r2SCAN+rVV10 run on otherwise H-covered Si(001)-2×1, reaction BH2* + H* → BH* + H2(g) (elimination from an adsorbed fragment; the group's H leaves with the other site's H) at neighbouring atoms of two dimers in one row (Si-BH2 and Si-H), 2.36 nm² cell finished: ZPE correction to the reaction energy, with separated products as the final state = -0.17 eV